First-principles data

| Compound | Symmetry | Theory | Result |
|---|---|---|---|
| AlCdAsSe | R3m | r2SCAN | cell length a 4.120 Å; length of lattice vector c 20.73 Å; mass density 4.794 g/cm^3; average nearest-neighbor distance ⟨dNN⟩ 2.483 Å; average distance from As to its 4 nearest neighbors 2.515 Å |
| Bi2Sc4AsTe | Cmmm | HSE06 | theoretical electronic band gap 0.00 eV |